Computed values

## Zr3TiO8 (I-42m)
r2SCAN results
calculated min. direct gap: 3.99 eV